DFT results

compound & space group & system & method & remark & result \\
\hline
InPd5Se & #123 & - & r²SCAN & - & density of states within about 0.4 eV of the Fermi energy 0.405 states/eV per atom \\
Ag6SnSb & P4/mmm & - & GGA-PBEsol & doubtful & density of states within about 0.4 eV of the Fermi energy 0.277 states/eV per atom \\
AuNiPdSn2 & #156 & Bi(Sn) (next to 3 Ni and 3 Pd), 1-in-12 replacement & HSE & - & density of states within about 0.4 eV of the Fermi energy 0.270 states/eV per atom \\
Heusler Fe2MnSi & - & Cd(Si), 1-in-8 replacement & GGA-PBEsol & - & density of states within about 0.4 eV of the Fermi energy 0.795 states/eV per atom; electron spin polarization in an energy window around EF 76.91 %; total spin magnetic moment of the cell 22.03 μ_B; maximum spin magnetic moment on a single atom 2.493 μ_B \\
Nb4Se10W & #8 & neutral Vac(Se) (site 3 of 10), 45-atom host supercell & r²SCAN+rVV10 & - & density of states within about 0.4 eV of the Fermi energy 0.626 states/eV per atom \\
GeRh2SiSr2 & #99 & - & GGA-PBEsol & - & density of states within about 0.4 eV of the Fermi energy 0.523 states/eV per atom \\
Fe3Si & Fm-3m & Hf substituting for Fe (next to 4 Fe and 4 Si), 1 in 24 & GGA-PBEsol & - & density of states within about 0.4 eV of the Fermi energy 0.815 states/eV per atom; electron spin polarization in an energy window around EF 15.46 %; total spin magnetic moment of the cell 35.97 μ_B; maximum spin magnetic moment on a single atom 2.504 μ_B \\
Cr2CuS4 & #227 & Al(Cu), 1-in-4 replacement & GGA-PBEsol & - & density of states within about 0.4 eV of the Fermi energy 0.309 states/eV per atom; electron spin polarization in an energy window around EF 82.02 %; total spin magnetic moment of the cell 21.98 μ_B; maximum spin magnetic moment on a single atom 2.750 μ_B \\
Al3Ir & #194 & As(Ir), 12.5% As doping & DFT-LDA & - & density of states within about 0.4 eV of the Fermi energy 0.250 states/eV per atom \\
HfNi2Si3Ti2 & #6 & Mn(Ni) (5-fold site), 1-in-8 replacement & HSE & - & density of states within about 0.4 eV of the Fermi energy 0.493 states/eV per atom \\
CuGa2Ir2NiTi2 & #115 & - & vdW-DF-cx & - & density of states within about 0.4 eV of the Fermi energy 0.726 states/eV per atom \\
Ag6SrZn6 & #12 & neutral Vac(Ag) (site 1 of 3), 26-atom host supercell & GAM & - & density of states within about 0.4 eV of the Fermi energy 0.358 states/eV per atom \\
Ti2Rh6B & Fm-3m & - & r²SCAN+SOC & - & density of states within about 0.4 eV of the Fermi energy 0.529 states/eV per atom \\
Nb4NiGa & P4/mcc & neutral Nb vacancy, 24-atom cell & GGA-PBEsol & - & density of states within about 0.4 eV of the Fermi energy 0.924 states/eV per atom \\
Hf2Te6V & #2 & In(V), 1-in-4 replacement & r²SCAN+rVV10 & - & density of states within about 0.4 eV of the Fermi energy 0.407 states/eV per atom; electron spin polarization in an energy window around EF 35.98 %; total spin magnetic moment of the cell 5.085 μ_B; maximum spin magnetic moment on a single atom 1.914 μ_B \\
Ir3La2NiP4 & #115 & neutral Vac(P) (site 1 of 3), 40-atom host supercell & r²SCAN & - & density of states within about 0.4 eV of the Fermi energy 0.539 states/eV per atom \\